{"compound": "InGaZnO4 quenched into the amorphous state at 270 K ps⁻¹", "system": "In atom (bonded to 5 O; 3.53 Å from the defect) at an O vacancy (charge 0; the missing O was bonded to 2 In and 2 Zn; nearest metals In at 1.4 Å, Zn at 2.0 Å, Zn at 2.0 Å, Zn at 3.3 Å and Ga at 3.3 Å)", "method": "LAK on r²SCAN geometries", "remark": "such values missed their lab check, which had only other elements; a learned potential made the glass; the structure isn't a minimum in HSE06; includes a lasting rearrangement of the glass", "¹¹⁵In quadrupolar coupling constant C_Q [MHz]": -173}